| Compound | System | Functional | Remark | log10 of net reaction events per site per second at 150 °C, disregarding competing reactions | log10 of net reaction events per site per second at 250 °C, disregarding competing reactions | log10 of net reaction events per site per second at 350 °C, disregarding competing reactions |
|---|---|---|---|---|---|---|
| methylated amorphous SiO2 (a model of SiOCH), with 2.8 Si-CH3 and 1.4 OH per nm² | reaction [C4H10O3Si]H* + Ru(EtCp)2 → [C4H10O3Si]Ru(EtCp)* + EtCpH (Ru(EtCp)2 = bis(ethylcyclopentadienyl)ruthenium) at a full inhibitor layer of butyltrihydroxysilane (bound by Si(nBu)(OH)3 → SiC4H11O3* + H*; 2.8 per nm²), 1.45 nm² cell, gas at 10 Pa | transition-state theory on rev-vdW-DF2//r2SCAN+rVV10 | not checked against measurements; one patch of a glass that a learned potential made; the slab may have a lower form; with estimated vibrations | -21.5 | -16.9 | -14.3 |